Computed values

According to DFT (r2SCAN), NbSnK₂O₆ [No. 225] (remark: doubtful: two programs disagree under PBEsol) has a mean distance from the Sn site to its 6 nearest neighbours of 2.062 Å. At the hybrid DFT (HSE06) level, HfSn2GeO8 [P2/m] shows a mean distance from the Sn site to its 6 nearest neighbours of 2.055 Å. According to DFT (r2SCAN), Sn₆S₅Se [No. 12] has a mean distance from the Sn site to its 6 nearest neighbours of 2.927 Å. According to r2SCAN+D3(BJ), TiSn₂Se₄Te₂ [No. 12] has a mean distance from the Sn site to its 6 nearest neighbours of 2.847 Å. According to DFT (r2SCAN), Sn₅STe₄ [No. 12] has a mean distance from the Sn site to its 6 nearest neighbours of 3.133 Å. According to DFT (r2SCAN), SnSi₃O₈ [No. 12] has a mean distance from the Sn site to its 6 nearest neighbours of 2.009 Å. According to DFT (PBEsol), SnHf₂Te₃H₆ [No. 8] has a mean distance from the Sn site to its 6 nearest neighbours of 2.297 Å. At the r2SCAN+rVV10 level, Sn₄Se₇S [No. 8] shows a mean distance from the Sn site to its 6 nearest neighbours of 2.696 Å. According to rVV10, SnVS4 [P2/m] has a mean distance from the Sn site to its 6 nearest neighbours of 2.615 Å. At the DFT (r2SCAN) level, Li2MgSnSe4 [P2/m] shows a mean distance from the Sn site to its 6 nearest neighbours of 2.716 Å. At the DFT (PBEsol) level, Sn7Se2Te5 [C2/m] shows a mean distance from the Sn site to its 6 nearest neighbours of 3.100 Å. At the DFT (PBEsol) level, Sn6STe5 [C2/m] shows a mean distance from the Sn site to its 6 nearest neighbours of 3.102 Å. At the DFT (r2SCAN) level, SnHfO₄ [No. 13] shows a mean distance from the Sn site to its 6 nearest neighbours of 2.070 Å. At the r2SCAN+D3(BJ) level, SnHfSe₂Te₂ [No. 6] shows a mean distance from the Sn site to its 6 nearest neighbours of 2.855 Å. According to hybrid DFT (HSE06), ZnSnMg₄O₆ [No. 12] has a mean distance from the Sn site to its 6 nearest neighbours of 2.404 Å. At the DFT (r2SCAN) level, Sn₂Mg₂Se₃Te [No. 8] shows a mean distance from the Sn site to its 6 nearest neighbours of 3.026 Å. At the rVV10 level, TaSn₂Se₄Te₂ [No. 12] shows a mean distance from the Sn site to its 6 nearest neighbours of 2.928 Å.